Simulation summary

[r2SCAN meta-GGA] Nb2FeCoIr2Zn2 (P-4m2, no. 115): Nb-4d N(EF) per eV per Nb atom = 0.40, Fe-3d N(EF) per eV per Fe atom = 1.46, Co-3d N(EF) per eV per Co atom = 0.45, Ir-5d N(EF) per eV per Ir atom = 0.33, Zn-3d N(EF) per eV per Zn atom = 0.014
[r2SCAN meta-GGA] Ti4RhC2Se (P-6m2): unscreened plasma energy of the conduction electrons = 3.09 eV, lowest principal unscreened plasma frequency = 1.87 eV, lowest bulk plasmon energy = 20.58 eV, solar absorptance of an opaque sample = 45 %, daylight transmittance of a 10 nm film = 25 %, width of the photon-energy range with hyperbolic dispersion = 0.00 eV
[r²SCAN+rVV10] C8H20N2O2S (C2/c, no. 15): n-type DOS effective mass = 1.6 m0, effective density of states in the conduction band at room temperature = 4.9e+19 cm^-3, splitting between the lowest and second-lowest conduction bands = 0.00 eV, m*_DOS,h = 26 m0, VB effective density of states at room temperature = 3.3e+21 cm^-3, energy separation ΔE to the next valence band = 0.00 eV
[r2SCAN meta-GGA] intermetallic CaLa2Sn5 (Cmcm, no. 63): absorption cross section per particle volume (C_abs/V) for a small sphere immersed in water, 400 to 700 nm = 14 μm²/μm³, absorption cross section per particle volume (C_abs/V) for a small sphere immersed in water, 700 to 1350 nm = 4.0 μm²/μm³
[r2SCAN meta-GGA] scandium ruthenium antimonide (Sc6RuSb2) (P-62m, no. 189): d(log moment)/d(log volume) = 1.21, modulus of hydrostatic compression = 80.8 GPa
[r2SCAN meta-GGA] intermetallic CrNiPt (Imm2, no. 44): ħω_p = 3.67 eV, root-mean-square Fermi velocity = 2.70 ×10⁵ m/s, ρ0λ product = 11.1 ×10⁻¹⁶ Ω m², minimum plasma frequency = 3.25 eV, plasma frequency along the direction where it is highest = 4.34 eV, product of bulk resistivity and mean free path (ρ0λ) along the optimal axis = 7.77 ×10⁻¹⁶ Ω m²
[r2SCAN meta-GGA] cesium protactinium vanadium oxide (CsPaV2O7) (P4/mmm, no. 123): average Bader volume per Cs atom = 32.2 Å3, average Bader volume per Pa atom = 14.8 Å3, average Bader volume per V atom = 7.2 Å3, average Bader volume per O atom = 13.0 Å3
[r2SCAN meta-GGA] intermetallic CaAuZn2Al (Imm2, no. 44): absorption cross section per particle volume (C_abs/V) for a small sphere immersed in water, 400 to 700 nm = 23 μm²/μm³, absorption cross section per particle volume (C_abs/V) for a small sphere immersed in water, 700 to 1350 nm = 4.2 μm²/μm³